Simulation summary

## α-cristobalite SiO2(101) with 4.9 single silanols per nm², reaction O-SiH(NMe2)2* + OH → O-SiH(NMe2)(OH)* + NMe2 (ligand's substitution by a radical; following O-H* + SiH(NMe2)3 → O-SiH(NMe2)2* + HNMe2; the grafted Si is bonded to one O of the surface), 1.63 nm² cell
HSE06-D3(BJ)//r2SCAN+rVV10 results
remark: not checked against measurements; a higher saddle may lie on the way; an electron probably moves, or a bond changes, on adsorption; the surface has already gained unpaired spins
barrier height ΔE‡ referenced to the adsorbed reactant state: 0.26 eV